Relaxed structures from a DFT study of a C vacancy near the interface of SiO2 on the polar faces of 4H-SiC (model 3)

They can include metastable forms and reference structures, such as a clean host or a free molecule. Learned potentials proposed many of the starting structures, and made any amorphous part.

A periodic cell (C181H16O124Si238, charge -1, net moment 1 μB), relaxed in HSE06:
559
Lattice="10.6704 11.089 0 -11.524 11.089 0 -0.2774 0.1456 26.3739" pbc="T T T"
C 4.122 4.499 0.606
C 3.277 7.492 0.592
C 3.691 15.584 0.619
C 2.852 18.571 0.595
C -0.963 3.022 0.739
C -5.586 9.644 0.692
C 5.511 9.655 0.678
C -3.49 11.877 0.685
C 7.612 11.888 0.668
C -6.493 12.617 0.709
C 4.604 12.62 0.709
C -1.391 14.1 0.741
C -4.385 14.855 0.679
C 6.706 14.857 0.691
C 0.041 0.059 0.75
C 1.959 2.188 0.755
C 1.156 5.226 0.755
C -1.797 5.974 0.802
C -4.783 6.711 0.777
C 6.316 6.714 0.755
C 0.336 8.176 0.804
C -2.58 8.982 0.826
C 8.518 8.982 0.811
C -8.683 10.415 0.836
C 2.413 10.415 0.839
C -0.387 11.144 0.761
C 1.532 13.272 0.762
C 0.73 16.309 0.755
C -2.221 17.054 0.79
C -0.089 19.263 0.795
Si -7.809 13.845 1.245
Si -1.321 1.273 1.281
Si -2.247 4.249 1.332
Si 2.868 5.746 1.272
Si -6.084 7.941 1.316
Si 5.016 7.948 1.299
Si -6.908 10.887 1.291
Si 4.189 10.891 1.288
Si -1.75 12.353 1.29
Si -4.785 13.119 1.319
Si 6.313 13.12 1.319
Si 3.288 13.841 1.252
Si -2.671 15.332 1.327
Si -5.673 16.074 1.302
Si 5.42 16.073 1.318
Si 2.44 16.829 1.278
Si -3.488 18.293 1.341
Si 0.731 3.505 1.352
Si -0.101 6.461 1.384
Si -3.066 7.208 1.363
Si 2.031 8.663 1.384
Si -0.864 9.447 1.425
Si -3.918 10.183 1.381
Si 7.182 10.191 1.359
Si 0.302 14.586 1.351
Si -0.528 17.546 1.373
Si 1.606 19.75 1.377
Si -1.29 20.538 1.409
Si -9.896 11.638 1.627
Si 1.201 11.634 1.635
C 0.753 3.506 3.24
C -2.238 4.243 3.223
C 2.889 5.736 3.179
C -3.076 7.219 3.243
C -6.085 7.943 3.208
C 5.017 7.947 3.19
C -3.926 10.163 3.249
C 7.175 10.174 3.225
C -6.926 10.89 3.203
C 4.172 10.893 3.196
C -1.791 12.364 3.209
C 9.31 12.373 3.201
C -4.793 13.112 3.203
C 6.305 13.115 3.203
C -7.799 13.855 3.169
C 3.298 13.853 3.173
C 0.323 14.587 3.239
C -2.666 15.326 3.217
C -5.661 16.07 3.188
C 5.434 16.072 3.203
C 2.461 16.821 3.185
C -3.498 18.304 3.218
C -0.091 6.464 3.264
C 2.045 8.668 3.265
C -0.913 9.427 3.298
C -0.519 17.549 3.252
C 1.618 19.758 3.262
C -1.341 20.52 3.281
C -9.906 11.637 3.416
C 1.19 11.631 3.422
Si 2.465 4.011 3.84
Si -3.518 5.478 3.847
Si 4.59 6.218 3.825
Si 6.74 8.44 3.824
Si 5.879 11.39 3.844
Si -3.082 13.599 3.842
Si 8.017 13.604 3.841
Si -6.084 14.348 3.821
Si 5.012 14.347 3.826
Si 2.033 15.092 3.836
Si -3.944 16.566 3.833
Si 4.159 17.306 3.84
Si 0.317 1.801 3.913
Si -0.527 4.742 3.873
Si 1.62 6.949 3.884
Si -1.365 7.698 3.895
Si -4.371 8.433 3.859
Si -7.352 9.172 3.867
Si 3.748 9.174 3.857
Si -2.212 10.652 3.886
Si 8.887 10.66 3.868
Si -5.219 11.388 3.853
Si -8.176 12.143 3.891
Si 2.92 12.14 3.892
Si -0.113 12.882 3.917
Si -0.957 15.826 3.864
Si 1.187 18.036 3.874
Si -1.792 18.788 3.874
Si 0.346 20.979 3.947
Si 0.776 9.884 3.962
C 2.473 4.015 5.742
C -3.516 5.479 5.739
C 4.599 6.222 5.711
C -4.372 8.428 5.748
C 6.754 8.441 5.695
C 3.751 9.18 5.74
C -5.218 11.382 5.743
C 5.879 11.389 5.732
C -3.084 13.6 5.736
C 8.015 13.608 5.735
C -6.078 14.345 5.715
C 5.017 14.349 5.72
C 2.037 15.092 5.734
C -3.942 16.566 5.724
C 4.162 17.308 5.732
C 0.329 1.8 5.79
C -0.517 4.747 5.763
C 1.624 6.957 5.775
C -1.369 7.696 5.782
C -7.354 9.176 5.758
C 0.777 9.896 5.834
C -2.22 10.644 5.774
C 8.88 10.659 5.755
C -8.19 12.14 5.774
C 2.905 12.139 5.771
C -0.103 12.875 5.792
C -0.949 15.829 5.753
C 1.189 18.043 5.762
C -1.794 18.788 5.759
C 0.34 20.995 5.816
Si 5.051 7.95 6.313
Si 6.3 13.115 6.348
Si -5.656 16.075 6.343
Si -3.508 18.294 6.35
Si -1.376 1.294 6.384
Si 0.771 3.527 6.398
Si -2.226 4.248 6.363
Si 2.909 5.74 6.397
Si -0.081 6.47 6.406
Si -3.082 7.202 6.377
Si -6.08 7.938 6.375
Si 2.07 8.665 6.437
Si -0.939 9.413 6.429
Si -3.935 10.148 6.378
Si 7.168 10.154 6.353
Si -6.922 10.897 6.387
Si 4.175 10.897 6.378
Si -9.908 11.649 6.407
Si 1.191 11.641 6.416
Si -1.807 12.372 6.39
Si -4.799 13.112 6.352
Si -7.777 13.87 6.377
Si 3.316 13.865 6.372
Si 0.332 14.603 6.389
Si -2.659 15.333 6.354
Si 5.442 16.075 6.353
Si 2.462 16.812 6.377
Si -0.519 17.555 6.385
Si 1.617 19.761 6.41
Si -1.376 20.509 6.406
C 5.102 7.964 8.14
C -2.219 4.254 8.241
C 7.172 10.154 8.233
C 4.162 10.898 8.25
C -4.804 13.105 8.23
C 6.294 13.114 8.225
C 3.304 13.864 8.249
C -2.654 15.335 8.231
C -5.662 16.071 8.22
C 5.437 16.076 8.235
C -3.496 18.292 8.227
C -1.374 1.292 8.255
C 0.778 3.533 8.285
C 2.918 5.755 8.291
C -0.071 6.481 8.293
C -3.076 7.203 8.256
C -6.086 7.933 8.26
C 2.085 8.666 8.332
C -0.931 9.413 8.317
C -3.934 10.137 8.262
C -6.934 10.891 8.265
C -9.917 11.648 8.297
C 1.183 11.642 8.306
C -1.806 12.366 8.261
C -7.788 13.866 8.255
C 0.334 14.602 8.274
C 2.455 16.814 8.264
C -0.515 17.563 8.271
C 1.608 19.765 8.295
C -1.378 20.512 8.291
Si -3.937 3.756 8.833
Si 6.317 6.716 8.833
Si 5.457 9.665 8.848
Si 7.584 11.877 8.849
Si -4.374 14.844 8.829
Si 2.044 2.289 8.926
Si -0.939 3.015 8.878
Si 4.152 4.498 8.908
Si 1.217 5.265 8.938
Si -1.783 5.984 8.889
Si -4.785 6.713 8.868
Si 3.486 7.485 8.942
Si -2.64 8.913 8.928
Si 8.439 8.916 8.9
Si -5.651 9.657 8.885
Si -8.641 10.403 8.915
Si 2.465 10.396 8.94
Si -0.529 11.145 8.94
Si 10.561 11.15 8.924
Si -3.516 11.87 8.863
Si -6.524 12.627 8.875
Si 4.575 12.624 8.866
Si 1.612 13.37 8.924
Si -1.381 14.091 8.873
Si 3.724 15.578 8.886
Si 0.75 16.328 8.91
Si -2.226 17.068 8.867
Si 2.878 18.527 8.92
Si -0.102 19.285 8.937
Si 0.373 8.194 8.972
C -3.941 3.754 10.694
C -4.786 6.714 10.742
C 6.243 6.713 10.697
C 5.381 9.623 10.719
C 7.552 11.846 10.714
C -3.532 11.857 10.732
C 4.55 12.622 10.746
C -1.39 14.082 10.748
C -4.381 14.841 10.688
C -2.237 17.076 10.747
C -0.952 2.994 10.754
C 4.117 4.479 10.794
C 1.19 5.261 10.836
C -1.778 5.984 10.771
C -2.64 8.902 10.838
C -5.663 9.646 10.767
C -8.656 10.404 10.807
C 2.428 10.408 10.828
C 10.539 11.149 10.829
C -0.553 11.156 10.847
C -6.546 12.618 10.755
C -9.492 13.373 10.832
C 1.603 13.382 10.83
C 3.705 15.579 10.776
C 0.73 16.335 10.806
C 2.86 18.522 10.825
C -3.098 19.988 10.805
C 0.36 8.205 10.886
C -0.109 19.298 10.852
Si 4.689 7.832 11.185
Si -2.22 4.247 11.309
Si -5.233 4.983 11.296
Si 7.095 10.109 11.344
Si -4.819 13.111 11.273
Si 6.278 13.104 11.264
Si -2.667 15.338 11.293
Si -5.683 16.083 11.281
Si 0.742 3.526 11.423
Si -3.078 7.157 11.434
Si -6.085 7.916 11.383
Si -3.949 10.136 11.382
Si -6.939 10.89 11.387
Si 4.149 10.875 11.371
Si -9.937 11.645 11.433
Si 1.164 11.645 11.447
Si -1.871 12.383 11.426
Si 9.216 12.376 11.409
Si 0.295 14.608 11.405
Si -0.544 17.57 11.449
Si -3.571 18.246 11.392
Si -0.081 6.483 11.475
Si -9.066 8.695 11.482
Si -0.937 9.436 11.524
Si -7.784 13.871 11.479
Si 3.32 13.865 11.463
Si 2.428 16.792 11.466
Si -1.406 20.521 11.492
Si 2.871 5.739 11.605
Si 2.077 8.672 11.61
C -2.203 4.254 13.133
C -4.83 13.086 13.081
C 6.265 13.084 13.072
C -2.642 15.351 13.114
C -5.703 16.076 13.096
C 5.41 16.077 13.11
C 4.914 7.862 13.161
C 7.096 10.1 13.215
C 0.684 3.509 13.305
C -6.088 7.88 13.255
C -3.978 10.111 13.255
C -6.928 10.881 13.272
C 4.16 10.879 13.26
C -9.945 11.672 13.315
C 1.152 11.688 13.331
C 9.15 12.381 13.328
C 0.259 14.619 13.285
C -3.55 18.195 13.311
C -0.083 6.491 13.391
C -3.089 7.105 13.357
C -9.038 8.722 13.415
C -1.935 12.399 13.353
C 3.348 13.873 13.444
C 2.415 16.771 13.423
C -0.522 17.585 13.369
C -1.403 20.545 13.448
C 2.02 8.745 13.533
C -0.968 9.468 13.482
C -7.753 13.861 13.461
C 2.818 5.634 13.556
Si 6.649 8.337 13.737
Si 5.866 11.414 13.741
Si 0.201 1.784 13.827
Si 4.593 6.14 13.846
Si -4.375 8.351 13.83
Si -5.221 11.426 13.762
Si -0.209 12.897 13.839
Si 7.831 13.738 13.836
Si -3.267 13.754 13.843
Si -4.027 16.361 13.843
Si 4.185 17.227 13.849
Si -0.596 4.763 13.895
Si -3.58 5.262 13.867
Si 3.813 9.151 13.947
Si -8.191 12.106 13.917
Si 2.911 12.11 13.91
Si -5.901 14.395 13.869
Si 5.201 14.387 13.868
Si -1.04 15.859 13.872
Si -1.404 7.688 14.012
Si -7.262 9.159 13.95
Si -10.323 9.985 14.047
Si 8.735 10.647 13.954
Si -2.343 10.666 13.988
Si 1.941 15.01 14.025
Si 1.194 18.089 14.021
Si -1.868 18.774 13.975
Si 2.356 3.887 14.086
Si 1.613 6.994 14.089
Si 0.764 10.014 14.106
C -4.386 14.83 15.078
C 6.713 14.813 15.084
O 0.029 1.823 15.439
O 6.645 8.245 15.369
O -5.094 11.647 15.379
O 6.004 11.638 15.358
O -0.866 4.853 15.535
O 4.895 5.948 15.454
H -1.433 7.659 15.494
O -4.409 8.249 15.455
O -8.148 11.914 15.541
O 2.97 11.928 15.535
O -0.354 12.985 15.452
O -1.341 15.937 15.507
O 4.403 17.02 15.462
H -1.9 18.742 15.457
O -6.888 9.133 15.582
O 4.203 9.128 15.58
O -2.662 10.676 15.623
O 8.434 10.664 15.591
O 1.998 3.557 15.709
O 1.658 7.177 15.735
O -10.115 10.212 15.697
O 1.604 14.752 15.66
O 1.325 18.291 15.66
O 0.932 10.307 15.752
H -4.383 14.832 16.162
H 6.716 14.801 16.168
Si 5.539 8.728 16.439
Si -4.008 11.096 16.438
Si 7.093 11.086 16.411
Si 0.939 2.585 16.523
Si -5.565 8.737 16.473
Si 0.57 13.77 16.509
Si -9.17 11.224 16.583
Si 1.936 11.29 16.599
Si 4.733 6.047 17.042
Si -0.578 4.857 17.122
Si -1.035 15.996 17.088
Si 4.26 17.13 17.055
O 6.304 9.921 17.23
Si 1.417 17.858 17.215
Si 1.85 6.716 17.266
O -4.82 9.943 17.261
O -9.904 12.469 17.339
O 1.275 12.588 17.338
O 7.46 12.263 17.438
O -0.084 3.364 17.507
O 3.202 5.883 17.464
O -5.9 7.523 17.487
O 5.242 7.526 17.48
O -3.625 12.272 17.459
O -0.44 14.55 17.503
O 0.132 16.992 17.49
O 2.727 16.97 17.477
O 0.643 5.754 17.605
O -8.4 10.518 17.805
O 2.685 10.556 17.816
O -6.007 15.943 17.781
O 5.054 15.942 17.789
O -1.762 5.506 18.027
O -2.217 16.6 18.024
O 1.389 18.943 18.417
O 1.823 7.815 18.454
Si -3.922 12.743 18.95
Si 7.163 12.732 18.93
O 6.6 14.246 18.978
O -4.486 14.254 18.997
Si -5.793 15.184 19.184
Si 5.297 15.18 19.188
Si -1.475 6.281 19.446
O -0.591 7.654 19.437
Si -8.524 10.534 19.416
Si 2.573 10.535 19.425
Si -1.904 17.37 19.443
O -1.017 18.744 19.439
O -7.05 14.258 19.616
O 4.041 14.261 19.634
Si 0.908 8.214 19.737
O -4.992 11.763 19.682
O 6.088 11.761 19.669
Si 0.484 19.308 19.722
O -9.94 9.828 19.845
O 1.159 9.823 19.846
O -2.529 12.682 19.777
O 8.558 12.652 19.75
O -7.269 9.628 19.916
O 3.83 9.62 19.907
O -2.929 6.707 19.983
O -8.464 12.033 20.048
O -3.349 17.784 20.015
O 2.634 12.026 20.076
O -5.091 5.208 20.32
O -5.531 16.298 20.321
O -0.712 5.194 20.389
O -1.115 16.271 20.352
O -5.235 7.862 20.498
O 5.865 7.856 20.521
Si -7.677 13.271 20.746
Si -4.324 6.556 20.765
Si 3.42 13.268 20.763
Si -4.755 17.634 20.782
Si -6.323 8.937 21.029
Si 4.769 8.934 21.029
O 1.34 7.631 21.197
O 0.939 18.713 21.172
Si -5.245 11.688 21.289
Si 5.85 11.685 21.28
Si 8.635 12.732 21.355
Si -2.474 12.779 21.381
O -5.509 10.157 21.738
O 5.581 10.157 21.734
O -6.503 12.624 21.657
O 4.605 12.63 21.666
O -8.592 14.152 21.739
O -1.632 3.127 21.783
Si -0.744 4.464 21.825
O 2.503 14.141 21.76
O -2.104 14.276 21.809
Si -1.168 15.585 21.81
O -7.283 8.136 22.041
O 3.799 8.146 22.042
O 9.69 11.69 21.983
O -1.405 11.758 22.018
O -3.925 12.331 21.971
O 7.18 12.312 21.955
O 2.792 5.713 22.1
O 2.371 16.789 22.096
O -3.976 6.391 22.34
Si 2.463 7.287 22.31
Si 2.049 18.367 22.299
O 0.705 4.146 22.434
O 0.271 15.234 22.425
O -4.42 17.442 22.359
Si 2.305 4.26 22.618
Si 1.87 15.345 22.624
O -1.492 5.454 22.834
O -1.879 16.647 22.776
O 8.801 9.59 23.271
O -2.349 9.661 23.284
Si -2.862 5.999 23.43
Si 9.513 11.035 23.442
Si -3.277 17.058 23.423
Si -1.597 11.082 23.465
O 2.023 7.61 23.872
O 1.613 18.679 23.866
O -11.215 11.059 24.118
O -0.127 11.055 24.131
O 2.721 4.189 24.198
O 2.266 15.281 24.209
O -2.391 7.291 24.257
O -2.903 18.334 24.318
Si -3.013 8.741 24.436
O 8.584 11.876 24.447
Si -3.45 19.819 24.431
O -3.432 4.999 24.533
O 6.466 8.673 24.519
O -2.499 11.942 24.482
O -3.737 15.949 24.474
O -4.616 8.602 24.556
O 4.819 15.145 24.64
O -6.237 15.244 24.615
O -7.108 9.084 24.698
O 3.972 9.117 24.694
O -5.119 11.077 24.683
O 5.932 11.15 24.686
O -4.432 13.494 24.682
O 6.793 13.56 24.666
O 4.073 6.411 24.766
O 3.662 17.468 24.771
Si 3.917 4.829 25.113
Si -7.909 7.712 25.061
Si 3.175 7.741 25.061
Si 3.479 15.889 25.124
Si -5.692 9.654 25.216
Si 5.386 9.704 25.199
Si -3.936 12.075 25.211
Si 7.169 12.099 25.191
Si -4.767 14.957 25.202
Si 6.315 14.973 25.217
Si -10.697 11.496 25.574
Si 0.397 11.489 25.585
O 1.367 1.977 25.729
O 0.943 13.057 25.736
O -2.531 9.41 25.816
O 8.572 9.402 25.802
O -9.349 10.564 25.801
O 1.743 10.554 25.806
H -1.204 3.195 26.016
H 0.818 5.365 26.032
H 6.054 6.861 26.035
H -6.763 12.746 25.986
H 4.331 12.753 25.986
H -1.631 14.265 26.017
H 0.402 16.443 26.031
H -2.042 6.142 26.087
H -5.039 6.856 26.057
H 0.053 8.332 26.082
H -2.461 17.211 26.076
H -0.366 19.419 26.073
